First-principles data

r²SCAN predicts that S in fcc Au at the Σ = 11 symmetric tilt boundary, GB plane (113), rotation axis [1-10] (Au substitutional site, 1.7 Å off the boundary plane, 1 solute/0.71 nm²) (remark: this method missed its lab check) has a segregation energy ΔE_seg from a bulk Au substitutional site (negative if bound) of -0.18 eV.

r²SCAN predicts that a Gd-on-Si substitution (GdSi) in β-N4Si3 has a shortest Gd–N bond length, q = -3 of 2.14 Å and a Gd off-site displacement, q = -3 of 0.26 Å.